Hf2S3 (R-3), (11-20) surface, 12.1 Å film / r²SCAN+SOC / DOS within ~0.2 eV of E_F 0.334 states/eV per atom
TaNb8 (I4/mmm), (100) surface, 14.7 Å film / HSE06 / DOS within ~0.2 eV of E_F 0.859 states/eV per atom
Sc4Co2Au intermetallic (R-3m, #166), (0001) face, 7.1 Å thick layer / r²SCAN+rVV10 / surface energy γ 1.42 J m⁻²
ZrTa2Ir2Ga2 intermetallic (R-3m, #166) / PET-OMat-S (machine-learned potential) / average volume per atom 18.5 Å³ per atom
Rh2NiAl4 intermetallic (R-3m, #166), (0001) face, 6.7 Å thick layer / PBEsol / surface energy γ 1.68 J m⁻²
CsIBr2 (cesium dibromoiodide) (R-3m, #166) / HSE06 / calculated lowest direct bandgap 3.321 eV / m_h* (harmonic average over directions) 1.601 m_0
Cu2InAlS2Se2(100) surface (C2, #5), 11.0 Å thick layer / HSE06 / calculated lowest direct bandgap 2.132 eV
D019 Ti3Sn (P63/mmc), (10-10) surface, 5.1 Å film / BEEF-vdW (remark: doubtful: it includes the strain energy of another functional's geometry) / surface energy γ 1.57 J m⁻²